Computed values

two-step thermal ALD of Rh on Rh(111) (first CpRh(CH2=CHCH=CH2), then N2H4) (doses: 10 Pa for 2 s then 100 Pa for 10 s, with 5 s purges) was studied in a mean-field microkinetic model on r2SCAN+rVV10//rev-vdW-DF2 (worse than guessing on published processes) (remark: this model missed its lab check; the precursor already loosens a ligand as it lands; the model has no sink for the precursor's carbon, so any that stays limits growth; no sign that the precursor is stable; the slab's lower magnetic state isn't used), where its ALD process window, max. temperature (50–400 °C scanned) equals 400 °C.
thermal ALD of Ir on Ir(111) from Ir(C2H4)2(acac), then NH3, then H2 (doses: 10 Pa for 2 s then 100 Pa for 10 s then 100 Pa for 10 s, with 5 s purges, acac: acetylacetonate) was studied in a mean-field microkinetic model on optB88-vdW//rev-vdW-DF2 (worse than guessing on published processes) (remark: this model missed its lab check; the model has no sink for the precursor's carbon, so any that stays limits growth; no sign that the precursor is stable), where its ALD process window, max. temperature (50–400 °C scanned) equals 325 °C.